DFT results

orthorhombic SrSeO3 (strontium selenite) [Pnma]; DFT (LDA); theoretical max. energy gap near EF: 3.934 eV; theoretical occupied-unoccupied gap: 3.934 eV